Crystal  Case  Functional  Remark  Result
rutile-structured TiO2  (100) film at -3% biaxial strain, space group Pnnm  DFT (PBEsol)  not checked against measurements  deformation energy vs. the unstressed lattice 54.9 meV per formula unit; mean in-plane stress (positive for tension) -9.6 GPa
rutile-structured TiO2  (110) film clamped to the lattice of WO2, space group Imma  r2SCAN+rVV10  not checked against measurements  deformation energy vs. the unstressed lattice 198.8 meV per formula unit; mean in-plane stress (positive for tension) -9.1 GPa; in-plane film strain due to the basal lattice mismatch (positive if tensile) 6.62 %; in-plane film strain due to the mismatch in c (positive if tensile) -6.06 %
rutile-phase TiO2 containing 2 Y in place of Ti and 1 vacant O site per 8 formula units  lowest arrangement found, (001) film at +2% biaxial strain, space group Imm2  DFT-LDA  not checked against measurements  deformation energy vs. the unstressed lattice 21.0 meV per formula unit; mean in-plane stress (positive for tension) 4.7 GPa
rutile-phase TiO2 containing 2 Sc in place of Ti and 1 vacant O site per 8 formula units  lowest arrangement found, (110) film clamped to the lattice of SnO2, space group Cm  DFT-LDA  not checked against measurements; for one orientation of the dopants  deformation energy vs. the unstressed lattice 161.6 meV per formula unit; mean in-plane stress (positive for tension) 15.7 GPa; in-plane film strain due to the basal lattice mismatch (positive if tensile) 2.80 %; in-plane film strain due to the mismatch in c (positive if tensile) 5.59 %
rutile-phase TiO2 containing 2 Al in place of Ti and 1 vacant O site per 16 formula units  lowest arrangement found, (110) film clamped to the lattice of SnO2, space group P1  r2SCAN+rVV10  not checked against measurements; the rutile cell can't hold a distortion that may lower it; for one orientation of the dopants  deformation energy vs. the unstressed lattice 304.6 meV per formula unit; mean in-plane stress (positive for tension) 16.6 GPa; in-plane film strain due to the basal lattice mismatch (positive if tensile) 3.92 %; in-plane film strain due to the mismatch in c (positive if tensile) 8.85 %
rutile TiO2 with 1 Ti replaced by Zr in a supercell of 8 formula units  (101) film clamped to the lattice of SnO2, space group P1  DFT (PBEsol)  not checked against measurements; for one orientation of the dopants  deformation energy vs. the unstressed lattice 73.8 meV per formula unit; mean in-plane stress (positive for tension) 8.3 GPa; in-plane film strain due to the basal lattice mismatch (positive if tensile) 2.90 %; in-plane film strain due to the mismatch in c (positive if tensile) 7.74 %
rutile-phase TiO2 containing 2 Al in place of Ti and 1 vacant O site per 16 formula units  lowest arrangement found, (110) film strained 50% of the way to the lattice of IrO2, space group Cm  r2SCAN+rVV10  not checked against measurements; the rutile cell can't hold a distortion that may lower it; for one orientation of the dopants  deformation energy vs. the unstressed lattice 43.2 meV per formula unit; mean in-plane stress (positive for tension) 5.7 GPa; in-plane film strain due to the basal lattice mismatch (positive if tensile) -1.03 %; in-plane film strain due to the mismatch in c (positive if tensile) 3.74 %
anatase TiO2:Si (1 Si_Ti per 8 f.u.)  (001) film at -2% biaxial strain, space group P-42m  r2SCAN+rVV10  not checked against measurements; its symmetry isn't settled  deformation energy vs. the unstressed lattice 27.0 meV per formula unit; mean in-plane stress (positive for tension) -6.6 GPa
SrTiO3 (perovskite, 4 f.u. cell, 1 La in place of Sr, 1 Al in place of Ti)  lowest arrangement found, (001) film at 0% biaxial strain, space group P1  DFT (PBEsol)  not checked against measurements; for one orientation of the dopants  deformation energy vs. the unstressed lattice 1.1 meV per formula unit; mean in-plane stress (positive for tension) 0.9 GPa
Ruddlesden-Popper phase Sr3Ti2O7  (001) film at 0% biaxial strain, space group I4/mmm  DFT-LDA  not checked against measurements  deformation energy vs. the unstressed lattice 0.0 meV per formula unit; mean in-plane stress (positive for tension) 0.0 GPa
rs-MgO  (111) film at +2% biaxial strain, space group R-3m  DFT (PBEsol)  not checked against measurements  deformation energy vs. the unstressed lattice 17.5 meV per formula unit; mean in-plane stress (positive for tension) 7.3 GPa
rutile TiO2 with 1 Ti replaced by Ge in a supercell of 8 formula units  (101) film clamped to the lattice of MoO2, space group P1  r2SCAN+rVV10  not checked against measurements  deformation energy vs. the unstressed lattice 125.0 meV per formula unit; mean in-plane stress (positive for tension) 11.6 GPa; in-plane film strain due to the basal lattice mismatch (positive if tensile) 6.22 %; in-plane film strain due to the mismatch in c (positive if tensile) -5.57 %